1. orthorhombic Sc₃InGaN₅ (scandium indium gallium nitride) [Imm2]: r²SCAN mass density 5.739 g/cc, nearest-neighbor distance averaged over all atoms 2.194 angstrom, a 3.175 angstrom, b-axis length 4.520 angstrom, unit-cell edge length c 15.70 angstrom, mean bond length between the Ga site and its 6 nearest neighbours 2.202 angstrom
2. cubic Mg-Zr-Pt-Ag compound MgZrPtAg [F4̄3m]: r²SCAN mass density 9.674 g/cc, nearest-neighbor distance averaged over all atoms 2.857 angstrom, a 6.599 angstrom, mean bond length between the Pt site and its 8 nearest neighbours 2.857 angstrom
3. K5AgO2Te [P4/mmm]: r²SCAN mass density 2.858 g/cc, nearest-neighbor distance averaged over all atoms 2.563 angstrom, a 5.369 angstrom, unit-cell edge length c 9.330 angstrom, average distance d_avg from K to the 2 nearest atoms 2.689 angstrom
4. cubic ordered BaTe₀.₇₅S₀.₂₅ [Pm3̄m]: r²SCAN mass density 4.811 g/cc, nearest-neighbor distance averaged over all atoms 3.465 angstrom, a 6.930 angstrom, mean bond length between the S site and its 6 nearest neighbours 3.465 angstrom